We ran MACE-MPA-0 (machine-learned potential) on TaAs$_{2}$ in P$\bar{1}$ and found that its highest Γ-point phonon frequency of the simulation cell is 261.5 cm⁻¹. When wurtzite ZnSe is calculated with r²SCAN, the highest Γ-point phonon frequency of the simulation cell is 222.1 cm⁻¹.